At the PET-OMat-S (machine-learned potential) level, BiO2 (#15) (remark: without LO-TO splitting) shows a highest Γ-point phonon frequency of 624 cm⁻¹.